When monoclinic Ta2NbZn [P21/m] is calculated with r²SCAN, the mean Ta Bader volume is 17.8 Å^3, the mean Nb Bader volume is 17.0 Å^3 and the mean Zn Bader volume is 15.9 Å^3.
When L12 VIr3 is calculated with r²SCAN, the mean V Bader volume is 8.4 Å^3 and the mean Ir Bader volume is 15.6 Å^3.
When Y2Cu6Zn [P-3m1] is calculated with r²SCAN, the mean Y Bader volume is 15.2 Å^3, the mean Cu Bader volume is 15.8 Å^3 and the mean Zn Bader volume is 16.9 Å^3.
When monoclinic Ta4V2Ge3C3 [C2/c] is calculated with r²SCAN, the mean Ta Bader volume is 12.8 Å^3, the mean V Bader volume is 9.2 Å^3, the mean Ge Bader volume is 19.0 Å^3 and the mean C Bader volume is 11.3 Å^3.
When orthorhombic Ba3MgSi2 [Ibam] is calculated with r²SCAN, the mean Ba Bader volume is 32.9 Å^3, the mean Mg Bader volume is 8.7 Å^3 and the mean Si Bader volume is 50.6 Å^3.
We ran r²SCAN on monoclinic Ba2SrTaO6 [P21/c] and found that its mean Ba Bader volume is 24.0 Å^3, its mean Sr Bader volume is 15.8 Å^3, its mean Ta Bader volume is 8.9 Å^3 and its mean O Bader volume is 15.2 Å^3.
We ran r²SCAN+rVV10 on monoclinic Rb4AsH [C2/c] and found that its mean Rb Bader volume is 37.7 Å^3, its mean As Bader volume is 68.6 Å^3 and its mean H Bader volume is 25.2 Å^3.
When triclinic C17H13F4NO [P-1] is calculated with r²SCAN+rVV10, the mean C Bader volume is 9.2 Å^3, the mean H Bader volume is 6.2 Å^3, the mean O Bader volume is 12.6 Å^3, the mean N Bader volume is 14.3 Å^3 and the mean F Bader volume is 15.3 Å^3.
We ran r²SCAN on TiTaIn2 [P4/mmm] and found that its mean Ti Bader volume is 14.1 Å^3, its mean Ta Bader volume is 18.9 Å^3 and its mean In Bader volume is 22.0 Å^3.
We ran r²SCAN on Ti4MnFe3 [P4/mmm] and found that its mean Ti Bader volume is 9.6 Å^3, its mean Mn Bader volume is 16.1 Å^3 and its mean Fe Bader volume is 16.1 Å^3.
When orthorhombic Y2Rh5Ga4 [Fmmm] is calculated with r²SCAN, the mean Y Bader volume is 16.3 Å^3, the mean Rh Bader volume is 20.8 Å^3 and the mean Ga Bader volume is 14.7 Å^3.
We ran r²SCAN on orthorhombic Cs2CdSn [Cmcm] and found that its mean Cs Bader volume is 45.4 Å^3, its mean Cd Bader volume is 40.9 Å^3 and its mean Sn Bader volume is 55.7 Å^3.
We ran r²SCAN on tetragonal PdAuAl4 [P4/mmm] and found that its mean Pd Bader volume is 34.8 Å^3, its mean Au Bader volume is 37.2 Å^3 and its mean Al Bader volume is 8.5 Å^3.
We ran r²SCAN on monoclinic Tl2Ba2AgO6 [C2/m] and found that its mean Tl Bader volume is 21.1 Å^3, its mean Ag Bader volume is 13.6 Å^3, its mean Ba Bader volume is 23.7 Å^3 and its mean O Bader volume is 14.7 Å^3.
When tetragonal Mg2AgAu4Zn [P4/mmm] is calculated with r²SCAN, the mean Mg Bader volume is 5.6 Å^3, the mean Ag Bader volume is 17.4 Å^3, the mean Au Bader volume is 23.7 Å^3 and the mean Zn Bader volume is 12.2 Å^3.
When Sr2RuRh3Si4 [P-4m2] is calculated with r²SCAN, the mean Sr Bader volume is 17.3 Å^3, the mean Ru Bader volume is 20.3 Å^3, the mean Rh Bader volume is 20.3 Å^3 and the mean Si Bader volume is 16.3 Å^3.